Q: What does r2SCAN give for an O vacancy with added NH near the interface of SiO2 on Si(001) (model 2) (at a depth of 0.2 Å in amorphous SiO2 from interface 1) (remark: one site in one model; this method missed its lab check)?
A: The N-H bond distance, charge state 0 is 1.015 Å, the harmonic N–H stretching wavenumber in charge state 0 is 3510 1/cm, the anharmonic ν(N-H), q = 0 is 3365 1/cm, the harmonic N-D stretching-mode wavenumber in the 0 charge state is 2565 1/cm and the anharmonic ν(N-D), q = 0 is 2487 1/cm.